| Crystal | Symmetry | Case | Functional | Remark | Result |
|---|---|---|---|---|---|
| Cu3 Ir2 Pt1 | P-6m2, No. 187 | (0001) in-plane biaxial strain of +2.25% | hybrid DFT (HSE06) | doubtful | strain energy E<sub>s</sub> 21.57 meV atom⁻¹ |
| Al1 Ga1 S1 Te1 | P3m1, No. 156 | (0001) in-plane biaxial strain of -1.6% | r²SCAN+D3(BJ) | - | strain energy E<sub>s</sub> 5.063 meV atom⁻¹; ⟨σ<sub>∥</sub>⟩ (tension positive) -1.967 GPa |
| ZrS3 | P21/m | -2% uniaxial strain along [100] | DFT (LDA) | - | strain energy E<sub>s</sub> 3.013 meV atom⁻¹; stress along the uniaxial loading direction (positive for tension) -2.543 GPa |
| Bi6 O12 W1 | R-3, No. 148 | shear strain of +4.5% between the [1-100] and [11-20] directions | DFT (PBEsol) | - | strain energy E<sub>s</sub> 2.912 meV atom⁻¹; τ 1.351 GPa |
| Al2 Ga1 In1 P2 Sb2 | P2, No. 3 | (001) in-plane biaxial strain of +2.4% | DFT (r2SCAN) | - | strain energy E<sub>s</sub> 8.896 meV atom⁻¹; ⟨σ<sub>∥</sub>⟩ (tension positive) 2.234 GPa |
| As4 Ga3 In2 Sb1 | R3m, No. 160 | (0001) in-plane biaxial strain of -1% | GFN1-xTB (tight binding) | - | strain energy E<sub>s</sub> 1.553 meV atom⁻¹; ⟨σ<sub>∥</sub>⟩ (tension positive) -0.980 GPa |
| Al4 As1 P2 Sb1 | R3m, No. 160 | ε<sub>biax</sub> = +3% in the (0001) plane, all other strains zero | DFT (LDA) | - | strain energy E<sub>s</sub> 21.52 meV atom⁻¹; ⟨σ<sub>∥</sub>⟩ (tension positive) 4.803 GPa |
| kotulskite (palladium monotelluride) | - | uniaxial ε_[1-100] = +2.4%, ε<sub>⊥</sub> = 0 | PET-OMat-S (machine-learned potential) | - | strain energy E<sub>s</sub> 4.798 meV atom⁻¹; stress along the uniaxial loading direction (positive for tension) 2.869 GPa |
| SiN2 | Pa-3 | +2.4% biaxial strain in the (001) plane, other dimensions held | DFT (PBEsol) | - | strain energy E<sub>s</sub> 21.41 meV atom⁻¹; ⟨σ<sub>∥</sub>⟩ (tension positive) 18.36 GPa |
| CdO | Fm-3m | -0.75% biaxial strain in the (110) plane | DFT (r2SCAN) | - | strain energy E<sub>s</sub> 0.986 meV atom⁻¹; ⟨σ<sub>∥</sub>⟩ (tension positive) -1.626 GPa |
| As1 Ca1 Cd1 Sb1 Sr1 | Cmc2<sub>1</sub>, No. 36 | uniaxial ε_[100] = +2%, ε<sub>⊥</sub> = 0 | MS0 | - | strain energy E<sub>s</sub> 3.152 meV atom⁻¹; stress along the uniaxial loading direction (positive for tension) 1.806 GPa |
| C3 Ge2 Si5 | I-4m2, No. 119 | (001) in-plane biaxial strain of +0.8% | DFT (r2SCAN) | doubtful | strain energy E<sub>s</sub> 1.097 meV atom⁻¹ |